## surface step SiH$_2$OC(CH$_3$)(CHC(CH$_3$)(O))* → SiHOC(CH$_3$)(CHC(CH$_3$)(O))* + H* on the Ru(0001) surface
r2SCAN+rVV10//rev-vdW-DF2 results
remark: not checked against measurements
energy change of the surface reaction, each species adsorbed on its own: -0.07 eV

## HCO_ads → CH_ads + O_ads on silicon-terminated NiSi$_2$(111)
r2SCAN+rVV10//rev-vdW-DF2 results
remark: not checked against measurements
energy change of the surface reaction, each species adsorbed on its own: 0.21 eV